First-principles data

| formula | symmetry | system | method | remark | average electron effective mass [mₑ] |
|---|---|---|---|---|---|
| LuScTa2O8 | P2 | - | LAK | doubtful | 1.83 |
| Zn₇MgS₄Se₄ | No. 156 | - | PBEsol | - | 0.14 |
| Al₃Sc₂YN₆ | No. 8 | - | PBEsol | - | 0.33 |
| C₆H₃I₂NO₃ | No. 2 | - | LDA | - | 3.94 |
| MgGeO3 | P21/m | at 2 GPa | r2SCAN+D3(BJ) | - | 0.38 |
| RbB₃S₅ | No. 1 | lattice fixed to that of KB₃S₅ | PBEsol | - | 0.97 |
| ZnLiNaTe₂ | No. 156 | +3% (0001) biaxial strain, out-of-plane dimension fixed | HSE06 | - | 0.14 |
| PbKF₃ | No. 221 | - | TPSS | - | 0.76 |
| Rb₂GeClBr₅ | No. 107 | under biaxial strain of +1.6% in the (001) plane | GLLB-SC | - | 0.54 |
| GaSc₂YN₄ | No. 1 | ordering with P1 symmetry, 54% of pairs unlike | r2SCAN | - | 0.36 |
| Sn₂ZnMgO₆ | No. 146 | - | r2SCAN | - | 0.27 |
| CsKSe | P4/nmm | - | rMS-RPBEl | - | 0.32 |